Computed values

HISS predicts that H at an interstitial site (H_{i}) in ferroelectric orthorhombic hafnia (total magnetic moment 1 μB for q = 0 and 0 μB for q = -1, metastable configuration at q = 0) (remark: one charge is never the lowest (negative U); such values missed their lab check) has an emission width at 0 K (electron capture at charge 0) of 0.71 eV and an emission width at 0 K (hole capture at charge -1) of 0.57 eV.

r2SCAN predicts that Nb at an interstitial site (Nb_{i}) in silicon-I (total spin moment of 3 μB in the +2 charge state and 2 μB in the +1 charge state) (remark: such values missed their lab check) has an emission width at 0 K (electron capture at charge +2) of 0.10 eV.